At the HSE06 on r2SCAN geometries level, an In atom (bonded to 4 O and 1 H; to 5 O without the defect; 2.00 Å from the defect) at an O vacancy holding two H (charge +2; as one H on metal and a hydroxyl; the missing O was bonded to 4 In; nearest metals In at 2.3 Å, In at 2.3 Å, In at 2.3 Å, In at 2.6 Å and Ga at 3.6 Å) in InGaZnO$_{4}$ in a low-density amorphous state at 5.53 g/cm³ (remark: such values missed their lab check, which had only other elements; a learned potential made the glass) shows a ¹¹⁵In nuclear quadrupole coupling constant (C_Q) of -222 MHz.